PBEsol run on wurtzite ZnO, P-on-O substitution (PO), zero net charge, N↑ − N↓ = 1 finished: d_P–Zn (3 nearest Zn) = 2.22 Å, separation between phosphorus and its 4th closest neighboring zinc atom = 2.25 Å